{"compound": "Zn2CrAl3O8", "space_group": "R-3m", "system": "Pb substituting for Cr, 1 in 4", "method": "PBEsol", "remark": "doubtful: two programs disagree under PBEsol", "total magnetic moment per cell [μ_B]": 8.021}
{"compound": "SrLa2O4", "space_group": "Fd-3m", "system": "phosphorus atom occupying an oxygen lattice site (PO), 1 in 16", "method": "PBEsol+D3", "total magnetic moment per cell [μ_B]": 1, "largest on-site spin moment [μ_B]": 0.744}
{"compound": "Mg3Nb6O11", "space_group": "P-3m1", "system": "tungsten atom occupying a magnesium lattice site (WMg) (6-fold site), 1 in 6", "method": "LDA", "total magnetic moment per cell [μ_B]": 2.04, "largest on-site spin moment [μ_B]": 1.113}
{"compound": "AgC2N3", "space_group": "Pnma", "system": "tellurium atom occupying a silver lattice site (TeAg), 1 in 8", "method": "LDA", "remark": "doubtful", "total magnetic moment per cell [μ_B]": 0.989}
{"compound": "BaZrO3", "space_group": "I4/mcm", "system": "gold atom occupying a zirconium lattice site (AuZr), 1 in 8", "method": "mBEEF", "remark": "doubtful", "total magnetic moment per cell [μ_B]": 0.112, "largest on-site spin moment [μ_B]": 0.049}
{"compound": "InGa5Al2N8", "space_group": "C222", "system": "neutral missing gallium atom (VGa) (site 2 of 3), 32-atom cell", "method": "HISS", "total magnetic moment per cell [μ_B]": 3, "largest on-site spin moment [μ_B]": 0.681}
{"compound": "SrAl4O7", "space_group": "C2/c", "system": "nickel atom occupying an aluminum lattice site (NiAl) (site 1 of 2), 1 in 8", "method": "PBEsol", "total magnetic moment per cell [μ_B]": 3, "largest on-site spin moment [μ_B]": 1.827}
{"compound": "CsAsH", "space_group": "C2/m", "system": "Si substituting for As, 1 in 12", "method": "r2SCAN", "total magnetic moment per cell [μ_B]": 1, "largest on-site spin moment [μ_B]": 0.061}
{"compound": "NbCo2", "space_group": "Fd-3m", "system": "sodium atom occupying a niobium lattice site (NaNb), 1 in 8", "method": "MS-B86bl", "remark": "doubtful", "total magnetic moment per cell [μ_B]": 13.64}
{"compound": "Pb3CdSe3Te", "space_group": "R3m", "system": "neutral lead on the tellurium site (PbTe), 32-atom cell", "method": "TPSS", "remark": "doubtful: the moment doesn't fit the electron count, so bands are partly filled on this k-mesh", "total magnetic moment per cell [μ_B]": 1.552, "largest on-site spin moment [μ_B]": 0.285}
{"compound": "MgInF5", "space_group": "C2/c", "system": "lead atom occupying an indium lattice site (PbIn), 1 in 4", "method": "r2SCAN+rVV10", "total magnetic moment per cell [μ_B]": 1, "largest on-site spin moment [μ_B]": 0.235}
{"compound": "TiSi2C3", "space_group": "Cm", "system": "gallium atom occupying a silicon lattice site (GaSi) (site 1 of 4), 1 in 16", "method": "PBEsol", "total magnetic moment per cell [μ_B]": 1, "largest on-site spin moment [μ_B]": 0.218}
{"compound": "chalcopyrite MgGeAs2", "system": "vanadium atom occupying a germanium lattice site, 1 in 8", "method": "PBEsol+SOC", "total magnetic moment per cell [μ_B]": 0.999, "largest on-site spin moment [μ_B]": 1.027, "largest absolute orbital contribution to an atom's magnetic moment [μ_B]": 0.019}
{"compound": "Sn2S3Se", "space_group": "Cm", "system": "arsenic atom occupying a sulfur lattice site (AsS) (site 3 of 3), 8.33% As", "method": "mBJ", "total magnetic moment per cell [μ_B]": 1, "largest on-site spin moment [μ_B]": 0.288}
{"compound": "RuRhNi2Al4", "space_group": "P4/mmm", "system": "cobalt atom occupying a ruthenium lattice site (CoRu), 1 in 4", "method": "HISS", "remark": "doubtful", "total magnetic moment per cell [μ_B]": 5.354}
{"compound": "Zn2CdTe3", "space_group": "C2221", "system": "zinc-site boron (site 2 of 2), 1/8 substitution", "method": "r2SCAN", "remark": "doubtful", "total magnetic moment per cell [μ_B]": 0.111, "largest on-site spin moment [μ_B]": 0.031}